Calculations on Cu3Rh (#139) with SG4 yield a DOS within ~0.4 eV of EF of 0.881 states/eV per atom. With r2SCAN, we obtain for the neutral nickel vacancy (5-fold site) in GaNi3Ca2Ge4 (#115) (30 atoms per supercell) a DOS within ~0.4 eV of EF of 0.425 states/eV per atom. Calculations on yttrium incorporated on the hafnium sublattice (12-fold site) in Hf5Te4 (#87) (20% Y doping) with HSE06 yield a DOS within ~0.4 eV of EF of 0.556 states/eV per atom. With WC, we obtain for Sb substituting for Bi in Mg2InBi (P4/mmm) (1 in 8) a DOS within ~0.4 eV of EF of 0.382 states/eV per atom. Calculations on RhYGe (#62) with r2SCAN+D3(BJ) yield a DOS within ~0.4 eV of EF of 0.471 states/eV per atom. Calculations on Mn6ZnGeN2 (P4/mmm) with PBEsol yield a DOS within ~0.4 eV of EF of 0.783 states/eV per atom, a spin polarization ratio near the Fermi energy of -14.50 % and a maximum local spin moment of 1.364 μ_B. Calculations on Zn3IrSc4 (#123) with HISS yield a DOS within ~0.4 eV of EF of 0.430 states/eV per atom. With PBEsol, we obtain for a neutral indium-on-arsenic antisite defect in rock-salt indium monoarsenide (#225) (32 atoms per supercell) a DOS within ~0.4 eV of EF of 0.459 states/eV per atom. Calculations on the neutral platinum vacancy (site 2 of 3) in Pt3Ba (#12) (36 atoms per supercell) with PBEsol yield a DOS within ~0.4 eV of EF of 0.548 states/eV per atom. Calculations on Ag substituting for V (12-fold site) in V5S4 (I4/m) (1 in 15) with HSEsol yield a DOS within ~0.4 eV of EF of 0.414 states/eV per atom. Calculations on a neutral magnesium-on-copper antisite defect in CuIrMg4 (#123) (24 atoms per supercell) with r2SCAN+SOC yield a DOS within ~0.4 eV of EF of 0.272 states/eV per atom. With PBEsol, we obtain for barium incorporated on the calcium sublattice in Ca2Sr5 (#12) (1 out of 8) a DOS within ~0.4 eV of EF of 1.353 states/eV per atom.